Simulation summary

(001) orthorhombic Nb3Ru surface in Cmcm, 4.5 Å film | r2SCAN meta-GGA | surface energy: 2.47 J/m^2
orthorhombic La3PdGe3 in Imm2, neutral Ge vacancy (next to 2 Ge), 35-atom cell, from the pure elements | DFT (PBEsol) | E_form: 2.02 eV
La2BiSbTe2 in P-4m2, W substituting for Bi, 1 in 4 | r2SCAN meta-GGA | cell parameter a: 4.433 Å | c lattice constant: 9.751 Å | ⟨d⟩ from the doped site to its 8 NNs: 3.242 Å | volumetric strain based on volume per atom: -1.205 %
GaAl3Sb4 in Cc, Zn substituting for Al (site 1 of 3), 1 in 12 | HSE06 hybrid DFT (remark: doubtful: the cell isn't fully relaxed) | calculated largest energy gap near the Fermi level: 1.416 eV | calculated energy of the lowest unoccupied state relative to the highest occupied state: 0.000 eV
PdAuBi4 in P21/c, (010) surface, 3.4 Å film | r2SCAN meta-GGA | mean nearest-neighbour (NN) spacing: 2.682 Å | distance between the top and bottom atomic planes of the slab: 1.600 Å | minimum interatomic distance: 2.626 Å
orthorhombic Ir2Si in Pnma, As incorporated on the Si sublattice, 1 in 8 | AM05 | density of electronic states g(E) within roughly 0.4 eV on either side of the Fermi level: 0.519 states/eV per atom
hexagonal Co3Pd in P-6m2 | HSE06 hybrid DFT | net magnetization: 1.46 μB per atom
Cd5S3SeTe in Imm2, (010) surface, 8.5 Å film | DFT (PBEsol) | E_vac − E_VBM: 5.33 eV
tetragonal RuNbO4 in P-42_1m | HISS | calculated E_gap: 0.00 eV
rhombohedral SrZn3 in R-3m | r2SCAN meta-GGA | density of electronic states g(E) within roughly 0.2 eV on either side of the Fermi level: 0.433 states/eV per atom | ⟨v_F⟩: 7.239 10⁵ m/s
(101) tetragonal Pt4Ag surface in I4/m, 9.9 Å film | r2SCAN meta-GGA | calculated E_gap: 0.00 eV
rhombohedral InCoF6 in R-3, neutral In self-interstitial, 32-atom cell | r2SCAN meta-GGA | spin polarization P close to the Fermi level: -100 % | total spin moment per cell: 13 μ_B | largest local spin magnetic moment μ_spin: 2.985 μ_B